harmonic transition-state theory on rev-vdW-DF2 predicts that the loss of one H atom from adsorbed CH3N(CH3)CHCH2 to the Al/Ni-terminated NiAl(110) surface, leaving CH3N(CH3)CCH2* and H* (remark: this method missed its lab check on barriers) has a lg(k_fwd/s⁻¹) at 200 °C of 4.0, a lg(k_fwd/s⁻¹) at 300 °C of 5.7, a lg(k_fwd/s⁻¹) at 400 °C of 6.9, a log10 kb (s⁻¹ per site, unit coverages) at 300 °C of 5.3 and a log10 γ at 300 °C, γ = reaction probability per gas-surface collision of -5.2.